RbLiSO4 [P21/c] by DFT-r2SCAN → enthalpy of formation -2.05 eV atom⁻¹
Ti2RhGa2 [P4/mbm] by DFT-r2SCAN → enthalpy of formation -0.62 eV atom⁻¹
Fe4OF7 [P21] by r2SCAN+U → enthalpy of formation -2.40 eV atom⁻¹
NaInGeTe4 [I-4] by r2SCAN+rVV10 → enthalpy of formation -0.42 eV atom⁻¹
NiRu4Ir5 [P4/mmm] by DFT-r2SCAN → enthalpy of formation -0.02 eV atom⁻¹
Pd3Zn4 [Immm] by DFT-r2SCAN → enthalpy of formation -0.52 eV atom⁻¹
LaYTe2 [R-3m] by r2SCAN+rVV10 → enthalpy of formation -1.70 eV atom⁻¹
Sr2GaSnN [P21/m] by r2SCAN+rVV10 → enthalpy of formation -0.82 eV atom⁻¹
Th2NBr3 [C2/m] by r2SCAN+rVV10 → enthalpy of formation -1.90 eV atom⁻¹
InCrCl2F [P4/mmm] by r2SCAN+U → enthalpy of formation -1.59 eV atom⁻¹
Ra2YbAg5S6 [C2/m] by DFT-r2SCAN → enthalpy of formation -1.14 eV atom⁻¹
Bi3GaSb2O11 [Pc] by DFT-r2SCAN → enthalpy of formation -1.57 eV atom⁻¹
Ba2YAlO5 [P21/c] by DFT-r2SCAN → enthalpy of formation -3.35 eV atom⁻¹
KNa2ZnF5 [Immm] by DFT-r2SCAN → enthalpy of formation -2.84 eV atom⁻¹
Ti3Ta3Sn2 [Pmm2] by DFT-r2SCAN → enthalpy of formation -0.18 eV atom⁻¹
Zr4RhAg [Cmmm] by DFT-r2SCAN → enthalpy of formation -0.32 eV atom⁻¹